gaseous Al(C2H5)2(dmap), dmap: 1-dimethylamino-2-propoxide
functional: PBE0-D3(BJ)
Al-C distance (centre to ligand): 1.975 Å
Al-N distance (centre to ligand): 2.077 Å
Al-O distance (centre to ligand): 1.758 Å
intrinsic atomic orbital charge on the central Al: 1.14 e
Bader charge on the central Al: 2.39 e

bare Cu(111), one impact of a neutral 50 eV Ar atom, incident along the normal, on a line that passes 0.71 Å from Cu at the top and 1.90 Å from Cu at the top, slab at 0 K
functional: r2SCAN molecular dynamics
remark: not checked against measurements; one trajectory, not a mean
kinetic energy of the reflected Ar: 4.93 eV
share of its energy that the reflected Ar keeps: 9.9 %
exit angle of the reflected Ar (from the normal): 23 degrees
scattering angle of the reflected Ar (from its incident direction): 157 degrees

an O vacancy with added 2 H near the interface of amorphous SiO2 on amorphous InGaZnO4 (model 2), 5.7 Å into the amorphous SiO2 from interface 1
functional: HISS
remark: one site in one model; shallow levels aren't counted; the passivant doesn't stay bonded at the defect; includes a wider rearrangement of the stack; its depth differs with its charge
stable charge with the Fermi level at the VBM of amorphous InGaZnO4: 4 e
stable charge with the Fermi level at the CBM of amorphous InGaZnO4: 0.00 e

interstitial Se inside the layer in free-standing monolayer 2H-WSe2
functional: HSE
remark: the same atoms are lower as another defect; may be a broken-symmetry spin state; such sites, shapes and spins missed their lab check
net spin moment (charge -1): 1 μB

reaction WO2Cl2(g) + 5 SiH3CH3(g) → WSi2(s) + SiCl2(g) + 2 SiO(g) + 15/2 H2(g) + 5 CH3(g)
functional: optB88-vdW//rev-vdW-DF2
remark: this method missed its lab check, putting depositions too far uphill
electronic reaction energy: 13.27 eV
reaction free energy with each gas at 1 bar (200 °C): 6.59 eV
reaction free energy with each gas at 1 bar (300 °C): 5.39 eV
reaction free energy with each gas at 1 bar (400 °C): 4.18 eV

wurtzite BeO [P63mc], H on O's site, charge -1, H relaxed off the site, like an interstitial beside a vacancy, no free-carrier scattering, averaged over directions
functional: PBEsol (partly with r2SCAN force constants) + T-matrix and Boltzmann transport
remark: the same calculation in r2SCAN missed its lab check on dopants that give free carriers; the defect's scattering is probably a little low
lattice thermal conductivity at 300 K (1e17 defects/cm³): 370 W/(m K)
lattice thermal conductivity at 300 K (1e18 defects/cm³): 365 W/(m K)
lattice thermal conductivity at 300 K (1e19 defects/cm³): 320 W/(m K)
lattice thermal conductivity at 300 K (1e20 defects/cm³): 169 W/(m K)
lattice thermal conductivity at 300 K (1e21 defects/cm³): 56.6 W/(m K)

a-HfO₂ slab with 6.7 surface OH per nm², reaction HfCl4 → HfCl3* + Cl* at a full inhibitor layer of aniline (bound by aniline + OH* → C6H6N* + H2O; 4.2 per nm²), 1.19 nm² cell
functional: r2SCAN+rVV10
remark: not checked against measurements; an unconfirmed saddle; one patch of a glass that a learned potential made; other bonds change too
transition-state energy (relative to the separated reactants): 1.29 eV
activation barrier (from the adsorbed state): 1.90 eV
shift of the transition-state energy by the inhibitor (inhibited less uninhibited surface, each at its best site): 3.57 eV

Ga₂O₃ in the amorphous phase, O atom (neighbours Ga at 1.82 Å (which has 3 O), Ga at 1.93 Å (5 O), Ga at 1.96 Å (6 O); 3.02 Å from the defect) at an O vacancy (charge +1; the missing O was bonded to 2 Ga; nearest metals Ga at 1.8 Å, Ga at 1.9 Å, Ga at 2.6 Å, Ga at 3.6 Å and Ga at 3.6 Å)
functional: HSE06 on r2SCAN geometries
remark: not checked against measurements; a learned potential made the glass; the structure isn't a minimum in HSE06; this form is never the stable one in HSE06
isotropic ¹⁷O hyperfine coupling: -34.1 MHz
principal ¹⁷O hyperfine value (smallest in size): -13.6 MHz
principal ¹⁷O hyperfine value (middle in size): -14.2 MHz
principal ¹⁷O hyperfine value (largest in size): -74.6 MHz

V_Ge near the interface of Si₀.₇₅Ge₀.₂₅ grown pseudomorphically on Si(001), 0.7 Å into the Si0.75Ge0.25 from interface 1, at a site bonded to 4 Si
functional: HSE
remark: one site in one model; one charge is only metastable; a nearby site is lower; a lower state of another sort isn't counted; this method missed its lab check
transition level above valence band of Si0.75Ge0.25 (+2/+1): -0.18 eV
transition level below conduction band of Si0.75Ge0.25 (+2/+1): 1.09 eV
transition level above valence band of Si (+2/+1): 0.08 eV
transition level below conduction band of Si (+2/+1): 1.04 eV
transition level above valence band of Si0.75Ge0.25 (+1/0): -0.18 eV
transition level below conduction band of Si0.75Ge0.25 (+1/0): 1.09 eV

regular Si-O bond near the interface of SiO2 on Si(001), 0.7 Å into the amorphous SiO2 from interface 1, total charge 0, reaction: among the atoms of Si-O + H2, a step that breaks H-H and forms Si-H and O-H
functional: r²SCAN
remark: one path at one site in one model; a more direct path may be much lower; not checked against measurements
forward barrier: 2.29 eV
reverse barrier: 0.58 eV

SiBr₃CH₃ adsorbed on Si-terminated t-MoSi₂(112)
functional: rev-vdW-DF2
remark: this method missed its lab check
adsorption energy (negative if bound): -0.54 eV
formation energy (against CH4(g), SiH4(g), HBr(g) and H2(g)): -2.78 eV

substitutional As on Si sites at the (101) twin boundary of C54-TiSi₂, one solute atom per 0.80 nm², with a the shortest axis and c the longest
functional: RPBE
remark: not checked against measurements
segregation energy from a substitutional site in bulk TiSi2 (negative if bound) (most stable site): 0.16 eV

gas-phase reaction e + CHCl₂I → CHClI + Cl⁺ + 2e
functional: ωB97M-V//ωB97X-D3(BJ)
thermochemical threshold energy at 0 K: 16.15 eV

BF₂* dissociation to BF* + F* at the (110) surface of molybdenum
functional: optB88-vdW//rev-vdW-DF2
remark: not checked against measurements
reaction energy (each species adsorbed separately): -0.51 eV

clean (0001) surface of ruthenium, O atom (in C9H10O3Ru; bonded to C) of reacted tricarbonyl(2,3-dimethylbutadiene)ruthenium (split into C8H10O2Ru (on Ru) and CO (on Ru)), coverage 0.99 per nm²
functional: r2SCAN+rVV10
remark: other products may be lower
bond length O-C: 1.15 Å
height above the adsorbate-free surface's top heavy atom: 4.4 Å

O vacancy close to the SiO₂/GaN interface for the two polar orientations of GaN, 4.8 Å into the amorphous SiO2 from interface 2, the N face, (000-1), of GaN against SiO2, at a site bonded to 2 Si
functional: HISS
remark: one site in one model; a metastable level in HSE06; a nearby site is lower; a lower state of another sort isn't counted; the same calculation in HSE06 missed its lab check
transition level above valence band of GaN (+2/+1): 1.84 eV

amorphous InGaZnO₄ with an areal OH density of 6.9 groups/nm², reaction O-SnMe(NMe2)2* + H2O → O-SnMe(NMe2)(OH)* + HNMe2 (co-reactant's ligand exchange; following O-H* + SnMe(NMe2)3 → O-SnMe(NMe2)2* + HNMe2; the grafted Sn is bonded to two O of the surface), 1.16 nm² cell
functional: transition-state theory on HSE06-D3(BJ)//r2SCAN+rVV10
remark: r2SCAN+rVV10 missed its lab check on barriers; a higher saddle may lie on the way; one patch of a glass that a learned potential made
log10 of the rate constant of crossing the barrier in s⁻¹ (from the adsorbed state, 400 °C): 7.2

(2×1) Si(100) with H on every dimer atom, one each, after 5.1 nm⁻² of the H is displaced by Br, removal of one surface atom as SiBr4(g), 1.18 nm² cell
functional: HSE06//r2SCAN+rVV10
remark: not checked against measurements; an upper bound
removal energy (at the easiest site found, with any ligands taken from the surface): 5.80 eV

(111) ISF in zb-Cd₀.₂₅Zn₀.₇₅Te (random alloy), without segregation
functional: r²SCAN
expansion normal to the fault: 0.027 Å

gas-phase dissociative electron attachment e⁻ + InCl3(OMe2) → InCl2(OMe2)⁻ + Cl
functional: r2SCAN-D4//ωB97X-D3(BJ)
remark: not checked against measurements
thermochemical threshold energy at 0 K: 1.16 eV

Lu-doped α-PbO₂-type TiO₂ (2 Lu_Ti + 1 V_O per 16 f.u.), lowest arrangement found, stress-free
functional: GGA-PBEsol
remark: the same calculation in r2SCAN+rVV10 missed its lab check; the rutile cell can't hold a distortion that may lower it; the α-PbO2-type cell is partly reconstructed; these methods wrongly put other TiO2 phases below rutile; the α-PbO2-type cell's phonons weren't tested
energy relative to the rutile phase: -20.2 meV per formula unit

MoNi4 [I4/m], r2SCAN structure
functional: HSE06 + Boltzmann transport with a constant mean free path
remark: not checked against measurements
transverse orbital magnetoresistance Δρ/ρ (averaged over three axes, with field times mean free path at 100 T nm): 1.0 %
transverse orbital magnetoresistance Δρ/ρ (averaged over three axes, with field times mean free path at 1000 T nm): 27 %
longitudinal orbital magnetoresistance Δρ/ρ (averaged over three axes, with field times mean free path at 100 T nm): 0.62 %
longitudinal orbital magnetoresistance Δρ/ρ (averaged over three axes, with field times mean free path at 1000 T nm): 23 %

gaseous SnMeI, name: iodo(methyl)tin
functional: ωB97M-V//ωB97X-D3(BJ)
remark: not checked against measurements; probably a little low, as the bonds to iodine come out too short
vertical electron affinity: 1.19 eV
anion vertical detachment energy: 1.42 eV

Ga–O bond cleavage by F⁻ in the gallium silicate cluster model Ga(OH)₂(H₂O)-OSi(OH)₃ in aqueous solution, 3 further explicit waters, etchant at 1 mol/L, a path on which the metal first binds the new group
functional: ωB97M-V/SMD//B3LYP-D4
remark: this method missed its lab check; includes the metal's uptake of water; the metal may hold too few waters; forms with a further bridge, which can be much lower, were left out
electronic energy of the reactant complex relative to the separated reactants: -98.1 kJ/mol
electronic energy of the first transition state relative to the separated reactants (Ga-F forms): -75.8 kJ/mol
electronic energy of the first intermediate relative to the separated reactants (with the bond whole and a new group other than water on the metal): -117.1 kJ/mol
electronic energy of the second transition state relative to the separated reactants (2 H transfers): -59.5 kJ/mol
electronic energy of the second intermediate relative to the separated reactants (with the bond whole and a new group other than water on the metal): -88.5 kJ/mol
electronic energy of the third transition state relative to the separated reactants (Ga-O breaks): -82.6 kJ/mol

Ti-N bond-breaking reaction in wet etching of an oxidized titanium nitride surface (modeled as the cluster Ti(OH)₃-NH₂) by aqueous HF, 3 further explicit waters, etchant at 1 mol/L, a path on which the metal first binds the new group
functional: LC-ωPBE-D3(BJ)/SMD//B3LYP-D4
remark: this method missed its lab check; the metal has fewer neighbors than in many solids, so may react far more easily than its film; the metal may hold too few waters; ωB97M-V's barriers on metals are below measured ones
Gibbs energy barrier at 25 °C (largest rise from the reactants or any minimum reached first): 36.3 kJ/mol
log10 of the Eyring rate per bond in s⁻¹ (25 °C, 1 mol/L of etchant): 6.4

bare bixbyite In2O3(111), etch step CHF3(g) → CHF2 (on 1 O) + F (on 2 In) (CHF3 breaking its C-F bond), 1.78 nm² cell
functional: RPBE//r2SCAN+rVV10
remark: not checked against measurements
adsorption energy before reaction (negative if bound): 0.05 eV
reaction energy (from the separated reactants to the product): -1.23 eV

gaseous AsHF⁺, singlet, cation of: fluorohydridoarsenic
functional: ωB97X-D3(BJ)
Hirshfeld charge on the As atom: 0.98 e
Hirshfeld charge on the H atom: 0.07 e
Hirshfeld charge on the F atom: -0.05 e

clean (100) face of TiN versus amorphous Si₃N₄ carrying 4.3 NH₂ and 4.3 NH groups per square nanometer, initial uptake of tricarbonyl(trimethylenemethane)ruthenium after the inhibitor CF3COOH (100 Pa; a full layer wherever it stays), precursor at 10 Pa
functional: transition-state theory on r2SCAN+rVV10 (no better than guessing on published processes)
remark: this method missed its lab check on sticking probabilities; first steps on ideal surfaces, not a film's selectivity; one patch of a glass that a learned potential made; the slab has a lower form; this approach missed its lab check on selectivity; uptake on Si3N4 is rough; uptake on TiN(100) may be too low
log10 of the uptake rate on TiN(100) over that on Si3N4 (150 °C): -51.2
log10 of the uptake rate on TiN(100) over that on Si3N4 (250 °C): -41.8
log10 of the uptake rate on TiN(100) over that on Si3N4 (350 °C): -35.5

hydrogenated amorphous silicon carbon nitride (SiCN:H) with 39 at.% H (model composition Si₃₆N₂₂C₂₈H₅₄), reaction Si-H + HBr → Si-Br + H2 of one molecule with one Si-H bond, at one 1.5 Å bond picked for a low transition state, with the attacked Si bonded to 1 H, 1 N and 2 C, and the leaving H to 1 Si, at the transition state
functional: r2SCAN+rVV10
remark: the glass is a bond-switching model; the highest of 2 saddles
Bader charge of the attacked Si: 2.80 e
Bader charge of the leaving H: -0.17 e
Bader charge of the molecule's Br: -0.74 e
Bader charge of the transferred H: 0.13 e

an isolated pair of neutral Mg and Al atoms, lowest electronic state found, head-on collision, by centre-of-mass energy
functional: scalar-relativistic CCSD(T)
remark: not checked against measurements
distance of closest approach (at 1000 eV): 0.3558 Å
distance of closest approach (at 3000 eV): 0.2187 Å

Cd + Ir system (two neutral atoms in free space), lowest electronic state found, relative to the separate atoms
functional: scalar-relativistic LDA
remark: not checked against measurements; lacks spin-orbit coupling, which matters here
interaction energy (1.8 Å apart): 6.420 eV
interaction energy (2 Å apart): 1.015 eV
interaction energy (2.2 Å apart): -0.968 eV
interaction energy (2.4 Å apart): -1.433 eV

gaseous VF, name: vanadium monofluoride
functional: r2SCAN-D4//ωB97X-D3(BJ)
remark: not checked against measurements
vertical ionization energy: 7.67 eV
adiabatic ionization energy: 7.61 eV
vertical electron affinity: 0.67 eV
adiabatic electron affinity: 0.68 eV
anion vertical detachment energy: 0.72 eV